| Formula | Space group | Theory | Positron lifetime in the perfect crystal [ps] |
|---|---|---|---|
| L12 ZrAl3 | Pm-3m | two-component LDA | 151 |